Computed values

ZnGeS3 (R-3)
functional: MACE-MPA-0 (machine-learned potential)
average volume per atom: 21.3 Å^3/atom

SrPdNiBiSb (P4/nmm, No. 129)
functional: r2SCAN
average volume per atom: 22.9 Å^3/atom

GdTlSe2 (R-3m)
functional: WC
highest spin magnetic moment among all atomic sites: 6.925 Bohr magnetons

Ti-Pt-In compound TiPtIn (P63/mmc, No. 194)
functional: LAK
electronic density of states near the Fermi level (within about 0.2 eV): 0.664 states/eV per atom

Mn2CN2O2 (C2/m, No. 12)
functional: LDA
electronic density of states near the Fermi level (within about 0.4 eV): 0.454 states/eV per atom
highest spin magnetic moment among all atomic sites: 3.040 Bohr magnetons

TaNb2MoS8 (Pmm2)
functional: TM
electronic density of states near the Fermi level (within about 0.4 eV): 0.566 states/eV per atom

NiAs-type MgS (P63/mmc)
functional: r2SCAN
enthalpy of formation: -1.65 eV/atom
experiment: MgS (Fm-3m): formation enthalpy -333 kJ/mol

Tl2VCl5Br (I4mm, No. 107)
functional: PBEsol
net spin moment: 0.11 μB per atom

Pb4H6Cl10Si4 (P-1), -3.6% uniaxial strain along [100]
functional: HSE06+D3(BJ)
average volume per atom: 24.2 Å^3/atom

PbGe2H6 (C2/m, No. 12)
functional: r2SCAN
remark: doubtful: the gap is so narrow that the bands may be inverted
harmonic mean of the directional hole effective masses: 0.150 m_e

Ag-Ru-Al-In compound AgRu2Al3In (Amm2, No. 38), +1.2% biaxial strain in the (001) plane
functional: r2SCAN
theoretical band-gap energy: 0.00 eV

Ga2STe2 (C2/m, No. 12)
functional: LDA
electron effective mass: 0.28 m_e

Ru-Co-Pt-Pd compound RuCoPtPd (Pmmm, No. 47)
functional: PBEsol
net spin moment: 0.62 μB per atom

W-Mo-Ni compound W3Mo3Ni2 (P4mm, No. 99), +3% shear strain between [001] and [110]
functional: PBEsol
electronic density of states near the Fermi level (within about 0.2 eV): 0.809 states/eV per atom
E_strained − E_unstrained: 6.200 meV atom⁻¹
shear stress: 4.625 GPa

CoAlCl6 (cobalt aluminum chloride) (C2/m, No. 12)
functional: HSE06
remark: doubtful: it includes the strain energy of another functional's geometry
relative energy vs. C2 ordering: -0.183 meV atom⁻¹

B2 PdAl (Pm-3m)
functional: LDA
average volume per atom: 13.8 Å^3/atom

LiCaLuF6 (lithium calcium lutetium fluoride) (P3, No. 143), +1.6% uniaxial strain along [1-100], other dimensions held
functional: HSE06
theoretical band-gap energy: 10.13 eV

KScTe4 (potassium scandium telluride) (P4/nbm, No. 125)
functional: r2SCAN
remark: without LO-TO splitting
highest Γ-point phonon frequency: 211 1/cm

Cd-In compound Cd3In (Pm-3m, No. 221), +1.6% biaxial strain in the (001) plane
functional: WC
remark: doubtful
E_strained − E_unstrained: 3.345 meV atom⁻¹

Ta-Ti-Au compound Ta7TiAu4 (I4mm, No. 107)
functional: PET-OMat-S (machine-learned potential)
enthalpy of formation: -0.10 eV/atom

In-Sn compound In2Sn (Fm-3m, No. 225)
functional: LDA
theoretical band-gap energy: 0.00 eV

V3Cr3Sb2 (vanadium chromium antimonide) (R32, No. 155), at 5 GPa
functional: PBEsol
electronic density of states near the Fermi level (within about 0.2 eV): 0.763 states/eV per atom

YInOS2 (P4/nmm)
functional: HSE06
theoretical smallest direct gap: 2.295 eV

D019 WIr3 (P63/mmc), -0.8% biaxial strain in the (11-20) plane
functional: r2SCAN
electronic density of states near the Fermi level (within about 0.2 eV): 0.510 states/eV per atom
E_strained − E_unstrained: 4.545 meV atom⁻¹
avg. in-plane stress (+ = tension): -6.372 GPa

Nb-Sn compound NbSn2 (Fddd, No. 70), +0.8% biaxial strain in the (001) plane
functional: PBEsol
electronic density of states near the Fermi level (within about 0.4 eV): 0.530 states/eV per atom
E_strained − E_unstrained: 1.732 meV atom⁻¹
avg. in-plane stress (+ = tension): 1.675 GPa

silicon tetrabromide (I-43m, No. 217), at 1 GPa
functional: r2SCAN+D3(BJ)
remark: doubtful: two programs disagree under rev-vdW-DF2
electron effective mass: 1.08 m_e

CsZn4Sb2As (P4/mmm, No. 123)
functional: MS0
electronic density of states near the Fermi level (within about 0.2 eV): 0.128 states/eV per atom

Mg-Ti-Pd compound MgTiPd4 (Cmmm, No. 65)
functional: HSE06
average volume per atom: 15.3 Å^3/atom

NaAu3HfTe4 (sodium gold hafnium telluride) (P-43m, No. 215), +2.4% biaxial strain in the (001) plane
functional: HSE06
theoretical band-gap energy: 1.19 eV

Fe5Ir (Cmmm)
functional: N12
net spin moment: 2.15 μB per atom

Sn2S2TeSe (Pmc21, No. 26)
functional: vdW-DF-C09
electronic density of states near the Fermi level (within about 0.4 eV): 0.167 states/eV per atom

Cu-Zn-Ga compound Cu2Zn3Ga3 (R32, No. 155)
functional: LDA
electronic density of states near the Fermi level (within about 0.2 eV): 0.173 states/eV per atom